First-principles data

scattering in proportion to the density of states in r2SCAN with spin-orbit coupling predicts that monoclinic ZnCdHg₂S₄ (P2) (temperature: 300, doping: 19) has a Seebeck coefficient with 10¹⁹ electrons per cm³ at 300 K, with scattering in proportion to the density of states of -24 μV/K and a Seebeck coefficient with 10¹⁹ holes per cm³ at 300 K, with scattering in proportion to the density of states of 288 μV/K.

Boltzmann transport with scattering in proportion to the density of states (r2SCAN's bands fitted to HSE06's, with spin-orbit coupling) gives tetragonal ordered In₀.₅Ga₀.₅As (I4̄2d) (temperature: 300, bands: hse06, doping: 19) a Seebeck coefficient with 10¹⁹ electrons per cm³ at 300 K, with scattering in proportion to the density of states of -9 μV/K and a Seebeck coefficient with 10¹⁹ holes per cm³ at 300 K, with scattering in proportion to the density of states of 185 μV/K.